Computed values

| crystal | space group | system | method | remark | result |
|---|---|---|---|---|---|
| BaPtP | P-6m2 | - | MS0 | - | volume 24.1 Å³/atom |
| LaYO3 | R-3 | - | PBEsol | without LO-TO splitting | highest zone-center phonon 547 cm-1 |
| IrPt2Al3 | Cmmm | - | WC | - | density of states within about 0.2 eV of the Fermi level 0.343 states/eV per atom |
| AgAl5 | P1 | cell parameters taken from MgAl5 | AM05 | doubtful | density of states within about 0.2 eV of the Fermi level 0.415 states/eV per atom |